Simulation summary

Crystal, Space group, Case, Functional, Remark, Result
α-Al2O3, -, "yttrium–vacancy complex (Y_Al–V_Al), q = 0, S = 1/2, approximately C1 symmetry", DD-PBE0 on HSE06 geometries, "a lower, rearranged state exists", N↑ − N↓ summed over all Al atoms -0.02 electrons; N↑ − N↓ summed over all O atoms 1.02 electrons; N↑ − N↓ summed over all Y atoms 0.00 electrons
wurtzite AlN, #186, "beryllium–zirconium complex (Be_Al–Zr_Al), q = +1, S = 1/2, approximately C1 symmetry", HSE06 hybrid DFT, -, N↑ − N↓ summed over all Al atoms 0.01 electrons; N↑ − N↓ summed over all Be atoms 0.01 electrons; N↑ − N↓ summed over all N atoms 0.99 electrons; N↑ − N↓ summed over all Zr atoms 0.00 electrons